Calculated properties

1. amorphous SiO2 of ordinary density, built by bond switching, one CH4 molecule, at one cell's lowest site, centred 3.07 Å from the nearest atom of the undisturbed glass, closest contact H to O 2.56 Å, at rest: r2SCAN+rVV10 (remark: the glass is a bond-switching model) harmonic wavenumber of the guest with the glass held still (7th highest mode) 1320 cm-1, harmonic wavenumber of the guest with the glass held still (8th highest mode) 1320 cm-1, harmonic wavenumber of the guest with the glass held still (9th highest mode) 1310 cm-1, harmonic wavenumber of the guest with the glass held still (10th highest mode) 260 cm-1, harmonic wavenumber of the guest with the glass held still (11th highest mode) 230 cm-1, harmonic wavenumber of the guest with the glass held still (12th highest mode) 200 cm-1
2. amorphous SiBCN with 8 at.% H (Si28B24N54C8H10 model), one N2 molecule, at one cell's bottleneck, in a ring of 3 Si, 4 B, 1 C and 6 N atoms, centred 1.4 Å from the nearest atom of the undisturbed glass, closest contact N to H 1.91 Å, at the transition state: r2SCAN+rVV10 (remark: the glass is a bond-switching model; for the intact gas, which may also react with the glass) harmonic wavenumber of the guest with the glass held still (highest mode) 2450 cm-1, harmonic wavenumber of the guest with the glass held still (2nd highest mode) 360 cm-1, harmonic wavenumber of the guest with the glass held still (3rd highest mode) 290 cm-1, harmonic wavenumber of the guest with the glass held still (4th highest mode) 240 cm-1, harmonic wavenumber of the guest with the glass held still (5th highest mode) 210 cm-1
3. ZrSiO4 in non-crystalline form, one He atom, static geometry at the minimum-energy site of one simulation cell, centre 2.71 Å from the closest atom of the guest-free glass, closest contact He···O = 2.72 Å: r2SCAN+rVV10 (remark: a learned potential made the glass) harmonic wavenumber of the guest with the glass held still (highest mode) 230 cm-1, harmonic wavenumber of the guest with the glass held still (2nd highest mode) 230 cm-1, harmonic wavenumber of the guest with the glass held still (3rd highest mode) 160 cm-1
4. hydrogenated amorphous silicon, with 10% H (modelled as H12Si108), one CO2 molecule, at one cell's lowest site, centred 2.36 Å from the nearest atom of the undisturbed glass, closest contact O to H 2.32 Å, at rest: r2SCAN+rVV10 (remark: a learned potential made the glass; for the intact gas, which may also react with the glass) harmonic wavenumber of the guest with the glass held still (7th highest mode) 90 cm-1, harmonic wavenumber of the guest with the glass held still (8th highest mode) 70 cm-1, harmonic wavenumber of the guest with the glass held still (9th highest mode) 50 cm-1
5. hydrogenated amorphous silicon-carbon alloy (a-SiC:H) with 42 at.% H (model composition Si40C44H60), one CH4 molecule, most stable site in a single supercell, center 2.69 Å from the nearest unperturbed host atom, shortest guest–host distance d(H–H) = 2.19 Å, static: r2SCAN+rVV10 (remark: the glass is a bond-switching model) harmonic wavenumber of the guest with the glass held still (highest mode) 3120 cm-1, harmonic wavenumber of the guest with the glass held still (2nd highest mode) 3120 cm-1, harmonic wavenumber of the guest with the glass held still (3rd highest mode) 3110 cm-1, harmonic wavenumber of the guest with the glass held still (4th highest mode) 2990 cm-1, harmonic wavenumber of the guest with the glass held still (5th highest mode) 1540 cm-1, harmonic wavenumber of the guest with the glass held still (6th highest mode) 1530 cm-1
6. methylated silica glass (SiCOH) with three Si atoms per methyl group (simulation cell Si30C10O55H30), one CO2 molecule, static geometry at the minimum-energy site of one simulation cell, centre 3.04 Å from the closest atom of the guest-free glass, closest contact O···H = 2.82 Å: r2SCAN+rVV10 (remark: the glass is a bond-switching model) harmonic wavenumber of the guest with the glass held still (highest mode) 2410 cm-1, harmonic wavenumber of the guest with the glass held still (2nd highest mode) 1350 cm-1, harmonic wavenumber of the guest with the glass held still (3rd highest mode) 640 cm-1, harmonic wavenumber of the guest with the glass held still (4th highest mode) 640 cm-1, harmonic wavenumber of the guest with the glass held still (5th highest mode) 80 cm-1, harmonic wavenumber of the guest with the glass held still (6th highest mode) 60 cm-1
7. hydrogenated amorphous carbon (a-C:H) with 36% H (modelled as C96H54), one NO molecule, at one cell's bottleneck, in a ring of 17 C atoms, centred 1.46 Å from the nearest atom of the undisturbed glass, closest contact N to H 1.98 Å, at the transition state: r2SCAN+rVV10 (remark: the glass is a bond-switching model; the search can miss sites where the gas takes an electron or reacts; a lower path may be missing) harmonic wavenumber of the guest with the glass held still (highest mode) 1790 cm-1, harmonic wavenumber of the guest with the glass held still (2nd highest mode) 350 cm-1, harmonic wavenumber of the guest with the glass held still (3rd highest mode) 260 cm-1, harmonic wavenumber of the guest with the glass held still (4th highest mode) 230 cm-1, harmonic wavenumber of the guest with the glass held still (5th highest mode) 200 cm-1
8. porous organosilicate glass (SiCOH) with two methyl groups to three Si (modelled as Si27C18O45H54), one HCl molecule, at one cell's bottleneck, centred 3.03 Å from the nearest atom of the undisturbed glass, closest contact H to H 2.36 Å, at the transition state: r2SCAN+rVV10 (remark: the glass is a bond-switching model; the gas only turns or shifts at the saddle; the top is approximate, as no saddle converged) harmonic wavenumber of the guest with the glass held still (highest mode) 2920 cm-1, harmonic wavenumber of the guest with the glass held still (2nd highest mode) 160 cm-1, harmonic wavenumber of the guest with the glass held still (3rd highest mode) 50 cm-1